Relaxed structures from a DFT study of Al(iPr-amd)I2 adsorbed on Al/Cu-terminated θ-CuAl2(101)

They can include metastable forms and reference structures, such as a clean host or a free molecule. Learned potentials proposed many of the starting structures, and made any amorphous part.

A slab (Al65C8Cu32H17I2N2), relaxed in rev-vdW-DF2 with the first 40 atoms held:
126
Lattice="14.366 0 0 -5.9777 13.0633 0 0 0 25" pbc="T T F"
Al 4.841 0.175 6
Al 9.481 1.808 6
Al -0.245 3.441 6
Al 4.395 5.074 6
Al 9.035 6.707 6
Al -0.691 8.339 6
Al 3.949 9.972 6
Al 8.589 11.605 6
Cu 0.677 1.055 6.348
Cu 5.317 2.688 6.348
Cu 9.958 4.321 6.348
Cu 0.232 5.954 6.348
Cu 4.872 7.587 6.348
Cu 9.512 9.22 6.348
Cu -0.214 10.852 6.348
Cu 4.426 12.485 6.348
Al 12.49 0.901 6.696
Al 2.764 2.534 6.696
Al 7.404 4.167 6.696
Al -2.322 5.8 6.696
Al 2.318 7.433 6.696
Al 6.958 9.066 6.696
Al -2.768 10.699 6.696
Al 1.872 12.332 6.696
Al 7.045 1.556 7.896
Al 11.685 3.189 7.896
Al 1.959 4.822 7.896
Al 6.599 6.455 7.896
Al -3.127 8.088 7.896
Al 1.513 9.721 7.896
Al 6.153 11.353 7.896
Al -3.573 12.986 7.896
Cu 4.492 1.402 8.244
Cu 9.132 3.035 8.244
Cu -0.594 4.668 8.244
Cu 4.046 6.301 8.244
Cu 8.686 7.934 8.244
Cu -1.04 9.567 8.244
Cu 3.6 11.2 8.244
Cu 8.24 12.833 8.244
Al 10.024 0.634 8.6
Al 0.309 2.283 8.584
Al 4.955 3.914 8.58
Al 9.585 5.545 8.588
Al -0.146 7.183 8.582
Al 4.503 8.81 8.572
Al 9.131 10.436 8.587
Al -0.579 12.08 8.582
Al 12.468 0.869 9.735
Al 2.758 2.495 9.747
Al -2.338 5.749 9.738
Al 2.304 7.376 9.74
Al 6.928 9.013 9.731
Al -2.813 10.677 9.745
Al 7.385 4.108 9.771
Al 1.855 12.287 9.755
Cu -1.457 3.367 10.139
Cu 3.197 4.983 10.149
Cu 7.832 6.626 10.145
Cu 2.757 9.893 10.133
Cu 3.642 0.102 10.152
Cu 8.275 1.722 10.157
Cu -1.883 8.307 10.224
Cu 7.385 11.544 10.167
Al 5.722 1.529 10.521
Al 10.35 3.161 10.506
Al 0.664 4.734 10.495
Al 5.271 6.414 10.503
Al 9.941 8.052 10.545
Al 0.223 9.714 10.502
Al 4.831 11.342 10.519
Al -4.898 12.993 10.476
Al -0.142 7.071 11.523
Al 9.516 5.484 11.647
Al 4.451 8.754 11.634
Al 9.127 10.364 11.551
Al 9.986 0.566 11.691
Al 0.223 2.221 11.657
Al 4.878 3.841 11.67
Al -0.639 12.015 11.662
Cu 7.437 0.345 12.044
Cu 12.046 1.983 12.002
Cu 2.356 3.591 12.044
Cu 6.985 5.242 12.034
Cu -2.706 6.842 11.983
Cu 1.946 8.504 12.004
Cu 6.562 10.14 11.995
Cu -3.194 11.81 12.011
Al 2.351 6.109 12.329
Al 6.93 7.747 12.307
Al 1.987 11.039 12.322
Al 6.666 12.702 12.339
Al 2.747 1.207 12.362
Al 7.405 2.851 12.362
Al 12.019 4.456 12.357
Al -2.386 9.543 12.457
H -0.098 8.903 13.646
N -2.008 9.189 14.347
Al -3.854 11.608 14.28
H 9.019 7.538 14.469
H -0.966 6.683 14.649
C -0.586 8.843 14.643
I 8.123 12.841 14.787
H 0.728 7.161 14.88
H 8.22 9.887 14.907
N -4.105 9.84 15.036
C -0.31 7.419 15.14
H -0.004 10.904 15.053
C -2.978 9.144 15.272
C 8.706 7.902 15.461
C 0.106 9.904 15.496
H 7.631 7.695 15.57
C 8.944 9.408 15.59
H 1.179 9.669 15.56
I -2.39 12.895 15.982
H -0.409 7.313 16.227
H 9.231 7.312 16.223
H -2.722 7.288 16.351
C -2.797 8.367 16.547
H -0.295 9.951 16.52
H -1.866 8.683 17.034
C 8.626 9.931 16.998
H 8.959 10.969 17.127
H -3.614 8.554 17.244
H 7.537 9.903 17.154
H 9.085 9.323 17.79

A slab (Al65C8Cu32H17I2N2), relaxed in rev-vdW-DF2 with the first 40 atoms held:
126
Lattice="14.366 0 0 -5.9777 13.0633 0 0 0 25" pbc="T T F"
Al 4.841 0.175 6
Al 9.481 1.808 6
Al -0.245 3.441 6
Al 4.395 5.074 6
Al 9.035 6.707 6
Al -0.691 8.339 6
Al 3.949 9.972 6
Al 8.589 11.605 6
Cu 0.677 1.055 6.348
Cu 5.317 2.688 6.348
Cu 9.958 4.321 6.348
Cu 0.232 5.954 6.348
Cu 4.872 7.587 6.348
Cu 9.512 9.22 6.348
Cu -0.214 10.852 6.348
Cu 4.426 12.485 6.348
Al 12.49 0.901 6.696
Al 2.764 2.534 6.696
Al 7.404 4.167 6.696
Al -2.322 5.8 6.696
Al 2.318 7.433 6.696
Al 6.958 9.066 6.696
Al -2.768 10.699 6.696
Al 1.872 12.332 6.696
Al 7.045 1.556 7.896
Al 11.685 3.189 7.896
Al 1.959 4.822 7.896
Al 6.599 6.455 7.896
Al -3.127 8.088 7.896
Al 1.513 9.721 7.896
Al 6.153 11.353 7.896
Al -3.573 12.986 7.896
Cu 4.492 1.402 8.244
Cu 9.132 3.035 8.244
Cu -0.594 4.668 8.244
Cu 4.046 6.301 8.244
Cu 8.686 7.934 8.244
Cu -1.04 9.567 8.244
Cu 3.6 11.2 8.244
Cu 8.24 12.833 8.244
Al 10.03 0.647 8.584
Al 0.316 2.284 8.58
Al 4.939 3.911 8.586
Al 9.575 5.552 8.58
Al -0.137 7.177 8.578
Al 4.5 8.8 8.6
Al 9.149 10.451 8.58
Al -0.591 12.063 8.604
Al 12.482 0.872 9.735
Al 7.384 4.11 9.724
Al -2.337 5.747 9.743
Al 2.287 7.377 9.749
Al 2.744 2.477 9.775
Al 6.927 9.059 9.753
Al -2.784 10.652 9.763
Al 1.858 12.285 9.754
Cu 8.264 1.73 10.138
Cu -1.442 3.356 10.149
Cu 3.186 4.993 10.146
Cu -1.888 8.261 10.139
Cu 3.631 0.089 10.157
Cu 7.831 6.677 10.223
Cu 2.746 9.904 10.166
Cu 7.387 11.54 10.15
Al 5.704 1.521 10.499
Al 10.387 3.108 10.491
Al 0.632 4.788 10.51
Al 5.286 6.418 10.537
Al 9.937 8.085 10.504
Al 0.187 9.702 10.517
Al 4.826 11.362 10.478
Al -4.897 12.959 10.521
Al 9.583 5.447 11.499
Al 9.956 0.596 11.641
Al -0.192 7.12 11.642
Al 4.467 8.744 11.585
Al 0.232 2.208 11.671
Al 4.86 3.842 11.651
Al 9.078 10.385 11.658
Al -0.639 11.989 11.688
Cu 7.402 0.336 11.999
Cu 12.076 1.972 12.04
Cu 2.338 3.61 12.043
Cu 7.004 5.178 11.959
Cu -2.705 6.874 12.012
Cu 1.911 8.51 12.011
Cu 6.523 10.205 12.032
Cu -3.181 11.775 12.047
Al 7.353 2.798 12.35
Al 12.065 4.481 12.336
Al 2.311 6.114 12.338
Al -2.711 9.392 12.343
Al 6.517 12.664 12.347
Al 2.761 1.218 12.362
Al 7.149 7.888 12.385
Al 1.984 11.039 12.366
H 9.392 7.171 13.605
N 7.443 7.453 14.223
H 8.592 4.875 14.446
Al 6.02 10.132 14.351
C 8.849 7.056 14.566
I 3.614 11.48 14.702
H 10.21 5.439 14.91
C 9.132 5.627 15.04
H 2.977 8.069 15.006
H 9.376 9.098 15.137
C 6.484 7.425 15.196
N 5.671 8.462 15.338
H 6.645 5.312 15.457
C 9.455 8.076 15.531
H 10.519 7.845 15.694
H 3.515 6.64 15.911
C 6.358 6.188 16.048
C 3.35 7.724 15.983
I 7.465 11.491 16.002
H 8.902 5.476 16.103
H 5.333 6.049 16.396
C 4.6 8.507 16.381
H 4.297 9.563 16.376
H 8.946 8.05 16.509
H 2.558 7.897 16.727
H 7.009 6.241 16.933
C 5.085 8.266 17.818
H 6.058 8.751 17.982
H 5.159 7.21 18.101
H 4.362 8.736 18.502

A slab (Al65C8Cu32H17I2N2), relaxed in rev-vdW-DF2 with the first 40 atoms held:
126
Lattice="14.366 0 0 -5.9777 13.0633 0 0 0 25" pbc="T T F"
Al 4.841 0.175 6
Al 9.481 1.808 6
Al -0.245 3.441 6
Al 4.395 5.074 6
Al 9.035 6.707 6
Al -0.691 8.339 6
Al 3.949 9.972 6
Al 8.589 11.605 6
Cu 0.677 1.055 6.348
Cu 5.317 2.688 6.348
Cu 9.958 4.321 6.348
Cu 0.232 5.954 6.348
Cu 4.872 7.587 6.348
Cu 9.512 9.22 6.348
Cu -0.214 10.852 6.348
Cu 4.426 12.485 6.348
Al 12.49 0.901 6.696
Al 2.764 2.534 6.696
Al 7.404 4.167 6.696
Al -2.322 5.8 6.696
Al 2.318 7.433 6.696
Al 6.958 9.066 6.696
Al -2.768 10.699 6.696
Al 1.872 12.332 6.696
Al 7.045 1.556 7.896
Al 11.685 3.189 7.896
Al 1.959 4.822 7.896
Al 6.599 6.455 7.896
Al -3.127 8.088 7.896
Al 1.513 9.721 7.896
Al 6.153 11.353 7.896
Al -3.573 12.986 7.896
Cu 4.492 1.402 8.244
Cu 9.132 3.035 8.244
Cu -0.594 4.668 8.244
Cu 4.046 6.301 8.244
Cu 8.686 7.934 8.244
Cu -1.04 9.567 8.244
Cu 3.6 11.2 8.244
Cu 8.24 12.833 8.244
Al 10.028 0.643 8.59
Al 0.307 2.277 8.58
Al 4.938 3.906 8.591
Al 9.618 5.559 8.568
Al -0.142 7.173 8.59
Al 4.493 8.801 8.608
Al 9.149 10.45 8.574
Al -0.597 12.072 8.59
Al 7.379 4.195 9.693
Al 1.85 12.256 9.731
Al 12.472 0.852 9.755
Al 2.729 2.475 9.76
Al -2.329 5.755 9.767
Al 2.29 7.389 9.76
Al 6.95 9.013 9.75
Al -2.79 10.636 9.78
Cu -1.446 3.359 10.146
Cu 3.181 5.009 10.148
Cu 7.849 6.66 10.146
Cu 7.383 11.52 10.141
Cu 3.62 0.09 10.153
Cu 8.277 1.742 10.177
Cu -1.89 8.258 10.154
Cu 2.741 9.885 10.156
Al 5.706 1.499 10.508
Al 10.373 3.163 10.511
Al 0.634 4.804 10.517
Al 5.292 6.487 10.492
Al 9.934 8.059 10.51
Al 0.196 9.674 10.513
Al 4.833 11.288 10.5
Al -4.907 12.956 10.517
Al 9.992 0.559 11.612
Al 4.887 3.876 11.551
Al 9.537 5.489 11.616
Al 9.061 10.361 11.643
Al -0.669 11.989 11.641
Al 0.242 2.225 11.654
Al -0.198 7.105 11.673
Al 4.442 8.736 11.692
Cu 7.439 0.291 11.973
Cu 12.082 1.971 12.034
Cu 2.356 3.612 12.02
Cu 6.996 5.352 11.985
Cu -2.731 6.877 12.047
Cu 6.546 10.085 11.978
Cu -3.202 11.77 12.047
Cu 1.903 8.499 12.05
Al 7.425 2.958 12.184
Al 12.068 4.481 12.338
Al 6.512 12.629 12.318
Al 2.736 1.212 12.364
Al 2.388 6.13 12.363
Al -2.782 9.377 12.367
Al 1.863 10.98 12.366
Al 6.976 7.752 12.777
H 6.245 9.747 14.225
Al 6.792 5.16 14.292
N 7.273 8.055 14.738
I 7.159 2.344 14.825
H 8.669 10.383 14.828
H 10.762 6.402 14.87
H 9.311 4.326 15.188
C 6.743 9.389 15.152
H 7.323 11.459 15.241
I 4.469 5.425 15.382
N 8.139 5.996 15.357
C 7.776 10.479 15.465
C 8.016 7.313 15.579
H 11.416 5.052 15.813
C 10.646 5.839 15.809
H 4.838 8.601 15.84
C 9.267 5.176 15.891
C 5.625 9.282 16.189
H 5.181 10.278 16.344
H 9.518 8.586 16.462
H 8.095 10.499 16.515
H 10.863 6.51 16.65
C 8.684 7.943 16.775
H 5.974 8.916 17.167
H 7.977 4.117 17.299
C 8.974 4.576 17.271
H 7.967 8.568 17.316
H 9.716 3.795 17.494
H 9.055 7.188 17.468
H 9.026 5.325 18.074

A slab (Al65C8Cu32H17I2N2), relaxed in rev-vdW-DF2 with the first 40 atoms held:
126
Lattice="14.366 0 0 -5.9777 13.0633 0 0 0 25" pbc="T T F"
Al 4.841 0.175 6
Al 9.481 1.808 6
Al -0.245 3.441 6
Al 4.395 5.074 6
Al 9.035 6.707 6
Al -0.691 8.339 6
Al 3.949 9.972 6
Al 8.589 11.605 6
Cu 0.677 1.055 6.348
Cu 5.317 2.688 6.348
Cu 9.958 4.321 6.348
Cu 0.232 5.954 6.348
Cu 4.872 7.587 6.348
Cu 9.512 9.22 6.348
Cu -0.214 10.852 6.348
Cu 4.426 12.485 6.348
Al 12.49 0.901 6.696
Al 2.764 2.534 6.696
Al 7.404 4.167 6.696
Al -2.322 5.8 6.696
Al 2.318 7.433 6.696
Al 6.958 9.066 6.696
Al -2.768 10.699 6.696
Al 1.872 12.332 6.696
Al 7.045 1.556 7.896
Al 11.685 3.189 7.896
Al 1.959 4.822 7.896
Al 6.599 6.455 7.896
Al -3.127 8.088 7.896
Al 1.513 9.721 7.896
Al 6.153 11.353 7.896
Al -3.573 12.986 7.896
Cu 4.492 1.402 8.244
Cu 9.132 3.035 8.244
Cu -0.594 4.668 8.244
Cu 4.046 6.301 8.244
Cu 8.686 7.934 8.244
Cu -1.04 9.567 8.244
Cu 3.6 11.2 8.244
Cu 8.24 12.833 8.244
Al 10.016 0.657 8.582
Al 0.303 2.28 8.587
Al 4.945 3.899 8.603
Al 9.609 5.552 8.577
Al -0.137 7.175 8.59
Al 4.501 8.804 8.585
Al 9.151 10.442 8.582
Al -0.572 12.068 8.615
Al 7.394 4.166 9.695
Al 6.949 9.023 9.75
Al 12.466 0.86 9.75
Al 2.733 2.472 9.777
Al -2.342 5.747 9.768
Al 2.294 7.381 9.781
Al -2.787 10.646 9.765
Al 1.868 12.284 9.8
Cu 3.189 4.987 10.147
Cu 7.843 6.637 10.133
Cu -1.906 8.261 10.145
Cu 2.745 9.894 10.141
Cu 7.385 11.531 10.145
Cu 3.636 0.091 10.156
Cu 8.261 1.747 10.209
Cu -1.46 3.362 10.153
Al 5.728 1.495 10.527
Al 10.345 3.181 10.523
Al 0.634 4.763 10.491
Al 5.287 6.433 10.487
Al 9.914 8.058 10.509
Al 0.207 9.665 10.495
Al 4.83 11.31 10.517
Al -4.896 12.959 10.511
Al 10.02 0.586 11.573
Al 4.887 3.855 11.634
Al -0.215 7.093 11.589
Al 4.452 8.751 11.612
Al -0.639 11.954 11.633
Al 0.236 2.214 11.658
Al 9.49 5.489 11.694
Al 9.068 10.377 11.659
Cu 12.081 1.987 12.041
Cu 2.348 3.602 12.049
Cu 6.964 5.308 12.008
Cu -2.745 6.88 12.04
Cu 1.918 8.491 12.045
Cu 6.551 10.153 12.031
Cu -3.187 11.772 12.041
Cu 7.445 0.27 12.084
Al 7.456 2.98 12.264
Al 2.242 6.067 12.346
Al 7.02 7.784 12.335
Al 6.539 12.664 12.342
Al 2.758 1.209 12.366
Al 12.02 4.487 12.357
Al -2.784 9.379 12.352
Al 1.953 10.939 12.403
Al 2.562 8.67 14.307
H 5.174 6.754 14.375
I 7.514 1.557 14.498
H -0.901 7.155 14.811
H -0.488 9.696 14.845
H 3.904 4.641 14.958
I 3.691 10.982 14.974
H 5.639 4.646 15.343
N 3.449 7.288 15.314
C 4.743 6.611 15.386
C 4.67 5.097 15.605
N 1.476 8.126 15.79
C -0.784 7.138 15.906
C -0.41 9.635 15.944
H 5.774 8.372 16.147
H -0.386 6.151 16.188
C 2.412 7.239 16.165
H 6.693 6.851 16.312
H 0.245 10.45 16.286
H -1.783 7.247 16.355
C 5.689 7.3 16.374
C 0.142 8.272 16.357
H -1.415 9.791 16.36
H 4.454 4.829 16.649
H 2.041 5.313 17.018
C 2.286 6.333 17.351
H 5.334 7.194 17.411
H 0.217 8.252 17.462
H 3.231 6.285 17.904
H 1.493 6.676 18.025

A slab (Al65C8Cu32H17I2N2), relaxed in rev-vdW-DF2 with the first 40 atoms held:
126
Lattice="14.366 0 0 -5.9777 13.0633 0 0 0 25" pbc="T T F"
Al 4.841 0.175 6
Al 9.481 1.808 6
Al -0.245 3.441 6
Al 4.395 5.074 6
Al 9.035 6.707 6
Al -0.691 8.339 6
Al 3.949 9.972 6
Al 8.589 11.605 6
Cu 0.677 1.055 6.348
Cu 5.317 2.688 6.348
Cu 9.958 4.321 6.348
Cu 0.232 5.954 6.348
Cu 4.872 7.587 6.348
Cu 9.512 9.22 6.348
Cu -0.214 10.852 6.348
Cu 4.426 12.485 6.348
Al 12.49 0.901 6.696
Al 2.764 2.534 6.696
Al 7.404 4.167 6.696
Al -2.322 5.8 6.696
Al 2.318 7.433 6.696
Al 6.958 9.066 6.696
Al -2.768 10.699 6.696
Al 1.872 12.332 6.696
Al 7.045 1.556 7.896
Al 11.685 3.189 7.896
Al 1.959 4.822 7.896
Al 6.599 6.455 7.896
Al -3.127 8.088 7.896
Al 1.513 9.721 7.896
Al 6.153 11.353 7.896
Al -3.573 12.986 7.896
Cu 4.492 1.402 8.244
Cu 9.132 3.035 8.244
Cu -0.594 4.668 8.244
Cu 4.046 6.301 8.244
Cu 8.686 7.934 8.244
Cu -1.04 9.567 8.244
Cu 3.6 11.2 8.244
Cu 8.24 12.833 8.244
Al 10.02 0.651 8.593
Al 0.333 2.275 8.605
Al 4.907 3.905 8.611
Al 9.61 5.553 8.57
Al -0.14 7.174 8.591
Al 4.514 8.82 8.58
Al 9.138 10.441 8.582
Al -0.593 12.082 8.59
Al 7.38 4.174 9.661
Al 2.302 7.42 9.697
Al 12.463 0.849 9.758
Al 2.74 2.475 9.823
Al -2.342 5.734 9.764
Al 6.942 9.023 9.767
Al -2.788 10.636 9.761
Al 1.85 12.276 9.776
Cu 7.844 6.636 10.135
Cu -1.907 8.251 10.14
Cu 2.752 9.898 10.142
Cu 7.373 11.521 10.15
Cu 3.63 0.103 10.171
Cu 8.269 1.744 10.192
Cu -1.433 3.359 10.167
Cu 3.165 4.997 10.228
Al 5.724 1.535 10.479
Al 10.372 3.174 10.511
Al 0.652 4.779 10.478
Al 5.279 6.47 10.498
Al 9.92 8.041 10.506
Al 0.212 9.663 10.463
Al 4.823 11.313 10.519
Al -4.894 12.883 10.482
Al 9.991 0.584 11.626
Al 0.254 2.172 11.584
Al 4.963 3.908 11.586
Al -0.215 7.11 11.609
Al -0.658 11.961 11.574
Al 9.513 5.469 11.674
Al 4.414 8.747 11.687
Al 9.05 10.342 11.662
Cu 7.417 0.32 12.049
Cu 12.087 1.976 12.041
Cu 7.001 5.316 12.015
Cu -2.74 6.855 12.03
Cu 1.887 8.529 12.011
Cu 6.524 10.156 12.044
Cu -3.188 11.7 12.031
Al 7.54 2.989 12.241
Cu 2.469 3.546 12.205
Al 2.656 1.078 12.332
Al 2.302 6.201 12.3
Al 6.992 7.789 12.344
Al 12.044 4.472 12.376
Al -2.777 9.334 12.367
Al 1.84 10.972 12.359
Al 6.513 12.648 12.363
Al 4.055 2.851 14.106
I 6.571 1.423 14.45
I 1.235 4.779 14.409
H 5.636 5.619 14.39
H 1.221 1.046 15.163
N 4.634 4.166 15.396
H 3.641 6.703 15.424
H -2.548 12.735 15.387
C 5.398 5.411 15.452
H 7.308 4.409 15.745
H 5.172 7.537 15.784
N 3.508 2.346 15.888
H 7.346 6.167 16.026
C 4.597 6.615 15.959
C 1.315 1.287 16.235
C 6.746 5.255 16.165
H 0.824 2.255 16.408
C 4.079 3.456 16.385
C -2.525 13.025 16.451
C 2.79 1.328 16.646
H 0.778 0.513 16.803
H -1.475 13.041 16.777
H 4.381 6.555 17.036
H -3.059 12.252 17.023
H 6.629 5.09 17.246
H 2.84 1.587 17.718
C 4.054 3.816 17.838
H 4.67 4.693 18.047
H 3.02 4.033 18.148
H 4.415 2.975 18.448
